Calculated properties

Q: What does DFT-r2SCAN give for an In atom (neighbours O at 2.07, 2.09, 2.22, 2.32, 2.35 and 2.39 Å; nearest metal Ga at 2.91 Å; 3.73 Å from the defect) at interstitial H (charge 0; as H on metal; nearest metals Zn at 1.8 Å, Zn at 1.8 Å, Zn at 3.4 Å, Zn at 3.4 Å and Ga at 3.5 Å) in low-density a-InGaZnO₄ model with ρ = 5.53 g·cm⁻³ (remark: a learned potential made the glass; this method's Ga and In couplings were 30 to 70% too small in two measured radicals; the isotropic part lacks core polarization; this form is never the stable one in HSE06)?
A: The isotropic ¹¹⁵In hyperfine coupling is -14.6 MHz, the principal ¹¹⁵In hyperfine value (smallest in size) is -14.3 MHz, the principal ¹¹⁵In hyperfine value (middle in size) is -14.6 MHz and the principal ¹¹⁵In hyperfine value (largest in size) is -14.9 MHz.